DFT-LDA predicts that Zr2Se3S [Cm] (+0.5% biaxial strain in the (100) plane) has an energy relative to the unstrained structure of 0.551 meV atom⁻¹ and a mean in-plane stress (negative in compression) of 0.753 GPa.
PET-OMat-S+D3(BJ) (machine-learned potential) predicts that MgZn3O4 [I-42m] (+1.5% biaxial strain in the (100) plane) has an energy relative to the unstrained structure of 1.757 meV atom⁻¹ and a mean in-plane stress (negative in compression) of 1.524 GPa.
RPBE gives In2PAs [P-4m2] (+2.4% shear strain between [110] and [001]) an energy relative to the unstrained structure of 1.772 meV atom⁻¹ and a tangential stress of 0.826 GPa.
PET-OMat-S (machine-learned potential) gives Ir2GeSi2 [I4/mmm] (+1.5% biaxial strain in the (001) plane) an energy relative to the unstrained structure of 5.636 meV atom⁻¹ and a mean in-plane stress (negative in compression) of 3.476 GPa.
Stillinger-Weber (force field) gives wurtzite ZnSe [P63mc] (-0.8% uniaxial strain along [0001]) an energy relative to the unstrained structure of 0.350 meV atom⁻¹ and a uniaxial stress (tension positive) of -0.612 GPa.
DFT-LDA gives YAlO3 (yttrium monoaluminate) [R-3c] (+2% biaxial strain in the (0001) plane, other dimensions held) an energy relative to the unstrained structure of 13.36 meV atom⁻¹ and a mean in-plane stress (negative in compression) of 10.58 GPa.
SevenNet-0 (machine-learned potential) gives SnGe3O8 [C2/m] (+1% biaxial strain in the (001) plane) an energy relative to the unstrained structure of 2.041 meV atom⁻¹ and a mean in-plane stress (negative in compression) of 3.139 GPa.
DFT (PBE) gives Si4Ge3C [P-43m] (-3% biaxial strain in the (001) plane) (remark: doubtful: it includes the strain energy of another functional's geometry) an energy relative to the unstrained structure of 38.89 meV atom⁻¹.
DFT (PBE) gives PbSnSeTe [P4/mmm] (+3% biaxial strain in the (001) plane) an energy relative to the unstrained structure of 17.94 meV atom⁻¹ and a mean in-plane stress (negative in compression) of 2.873 GPa.
DFT (PBEsol) predicts that InN (indium(III) nitride) (-2.4% biaxial strain in the (11-20) plane) has an energy relative to the unstrained structure of 12.03 meV atom⁻¹ and a mean in-plane stress (negative in compression) of -4.971 GPa.
PET-OMat-S (machine-learned potential) gives TaNbN2 [Imm2] (+1.6% biaxial strain in the (001) plane) an energy relative to the unstrained structure of 12.66 meV atom⁻¹ and a mean in-plane stress (negative in compression) of 11.16 GPa.
PBE+D3(BJ) predicts that W4S3Se5 [P3m1] (+2% biaxial strain in the (0001) plane) has an energy relative to the unstrained structure of 11.36 meV atom⁻¹ and a mean in-plane stress (negative in compression) of 4.828 GPa.
PET-OMat-S (machine-learned potential) predicts that CuO (copper(II) oxide) [P4_2/mmc] (+1% biaxial strain in the (001) plane) has an energy relative to the unstrained structure of 1.282 meV atom⁻¹ and a mean in-plane stress (negative in compression) of 1.842 GPa.
DFT (PBE) gives SnSiO4 [C2] (+1.5% biaxial strain in the (100) plane) an energy relative to the unstrained structure of 1.054 meV atom⁻¹ and a mean in-plane stress (negative in compression) of 0.795 GPa.
PBE+D4+SOC predicts that Hg2STe [P-4m2] (+1.5% uniaxial strain along [001], other dimensions held) has an energy relative to the unstrained structure of 1.138 meV atom⁻¹ and a uniaxial stress (tension positive) of 0.829 GPa.
PET-MAD-S 1.6 (machine-learned potential) gives tetragonal lead titanium oxide (+1% biaxial strain in the (001) plane, other dimensions held) (remark: doubtful: it relaxed to a cell whose proportions differ from the given one's by over 8%) an energy relative to the unstrained structure of 2.442 meV atom⁻¹ and a mean in-plane stress (negative in compression) of 2.918 GPa.
SevenNet-0 (machine-learned potential) predicts that AgAl [R-3m] (+0.8% uniaxial strain along [0001]) has an energy relative to the unstrained structure of 0.338 meV atom⁻¹ and a uniaxial stress (tension positive) of 0.785 GPa.
rigid-ion Morse (force field) gives Ba2ZrTiO6 [P4/mmm] (-1.2% uniaxial strain along [100]) an energy relative to the unstrained structure of 1.651 meV atom⁻¹ and a uniaxial stress (tension positive) of -3.224 GPa.
MACE-MPA-0 (machine-learned potential) gives Dion–Jacobson layered perovskite CsLaNb2O7 (+2.25% uniaxial strain along [001]) an energy relative to the unstrained structure of 1.625 meV atom⁻¹ and a uniaxial stress (tension positive) of 1.337 GPa.
CHGNet 0.3.0 (machine-learned potential) gives M'-dysprosium orthotantalate (-3% uniaxial strain along [010]) (remark: not the ground state) an energy relative to the unstrained structure of 3.820 meV atom⁻¹ and a uniaxial stress (tension positive) of -3.302 GPa.
MACE-MPA-0 (machine-learned potential) predicts that β-gallia (+0.75% biaxial strain in the (010) plane) has an energy relative to the unstrained structure of 1.154 meV atom⁻¹ and a mean in-plane stress (negative in compression) of 2.232 GPa.
MACE-MPA-0 (machine-learned potential) gives crednerite CuMnO2 (+5.4% shear strain between [001] and [010]) (remark: not the ground state) an energy relative to the unstrained structure of 2.599 meV atom⁻¹ and a tangential stress of 1.306 GPa.
DFT (PBEsol) gives CsTlF3 [Fm-3m] (+1.6% biaxial strain in the (110) plane, other dimensions held) an energy relative to the unstrained structure of 2.645 meV atom⁻¹ and a mean in-plane stress (negative in compression) of 1.140 GPa.
GFN1-xTB (tight binding) predicts that Sn3Ge2Si [Cm] (-3.6% uniaxial strain along [100], other dimensions held) has an energy relative to the unstrained structure of 11.34 meV atom⁻¹ and a uniaxial stress (tension positive) of -3.622 GPa.
rigid-ion Morse (force field) predicts that rocksalt zinc(II) oxide (+2% uniaxial strain along [110], other dimensions held) has an energy relative to the unstrained structure of 3.732 meV atom⁻¹ and a uniaxial stress (tension positive) of 6.436 GPa.
Stillinger-Weber (force field) predicts that wurtzite cadmium(II) sulfide (-1.6% biaxial strain in the (0001) plane) has an energy relative to the unstrained structure of 5.645 meV atom⁻¹ and a mean in-plane stress (negative in compression) of -2.331 GPa.
DFT-LDA gives LiSbSe2 [Cm] (+1.5% biaxial strain in the (001) plane) an energy relative to the unstrained structure of 3.466 meV atom⁻¹ and a mean in-plane stress (negative in compression) of 1.624 GPa.
PET-OMat-S (machine-learned potential) predicts that TiMo [Cmmm] (+0.5% biaxial strain in the (001) plane) has an energy relative to the unstrained structure of 0.509 meV atom⁻¹ and a mean in-plane stress (negative in compression) of 1.009 GPa.
revPBE predicts that LaH3 (lanthanum(III) hydride) [Fm-3m] (+0.5% uniaxial strain along [110]) has an energy relative to the unstrained structure of 0.051 meV atom⁻¹ and a uniaxial stress (tension positive) of 0.337 GPa.
PET-OMAD-S (machine-learned potential) predicts that TiSiC2 [P6_3mc] (-2% biaxial strain in the (0001) plane) has an energy relative to the unstrained structure of 10.20 meV atom⁻¹ and a mean in-plane stress (negative in compression) of -7.387 GPa.
PET-MAD-S 1.6 (machine-learned potential) gives GeSi2O6 [C2] (-1% uniaxial strain along [100]) an energy relative to the unstrained structure of 0.261 meV atom⁻¹ and a uniaxial stress (tension positive) of -0.641 GPa.
SevenNet-l3i5 (machine-learned potential) gives ZnGeN2 [R3m] (+0.75% shear strain between [11-20] and [1-100]) an energy relative to the unstrained structure of 0.165 meV atom⁻¹ and a tangential stress of 0.588 GPa.